According to RPBE-D3//r²SCAN+rVV10, atomic N on adsorbate-free rutile SnO2(110) (coverage 0.78 per nm², reacted: NO (with O from the surface, on Sn)) (remark: not checked against measurements; depends on the slab's thickness; other products may be lower) has a reactive adsorption energy from the gas (negative if exothermic) of -2.55 eV.